Mg-substituted wurtzite ZnS (41.7% cation-site substitution), stress-free, Zn28Mg20S48 SQS supercell, one configuration | DFT-PBEsol (remark: not checked against measurements) | static permittivity perpendicular to c (at fixed strain): 7.86 | static permittivity along c (at fixed strain): 8.37 | optical permittivity perpendicular to c: 5.15 | optical permittivity along c: 5.25